First-principles data

compound & symmetry & system & method & result & lab value \\
\hline
SrAl4S7 & C2/c & -2% uniaxial strain along [010] & r²SCAN & length of lattice vector a 16.53 Å; lattice parameter b 10.67 Å; unit-cell parameter c 6.832 Å; mass density 2.411 g cm⁻³; average nearest-neighbor distance 2.287 Å; smallest first-neighbour distance of strontium 2.943 Å & - \\
hexagonal Pd2Ge & P-62m & +1% biaxial strain in the (0001) plane & r²SCAN & length of lattice vector a 6.749 Å; unit-cell parameter c 3.444 Å; mass density 10.47 g cm⁻³; average nearest-neighbor distance 2.543 Å; smallest first-neighbour distance of germanium 2.493 Å; longest Ge–X distance (X = first-shell neighbor) 2.702 Å & unstrained Pd2Ge (Fe2P type, P-62m): a = 6.712, c = 3.408 Å, density 10.69 g/cm³ (X-ray density) \\